Formula, Symmetry, Functional, Number of electrons in occupied 5d states per La atom, Centre of gravity of the occupied La 5d states with respect to the Fermi energy [eV], Number of electrons in occupied 4f states per La atom, Centre of gravity of the occupied La 4f states with respect to the Fermi energy [eV], Number of electrons in occupied 4d states per Pd atom, Centre of gravity of the occupied Pd 4d states with respect to the Fermi energy [eV]
La3MgPd12, P4/mmm, r²SCAN, 2.2, -2.93, 0.3, -2.36, 9.3, -2.54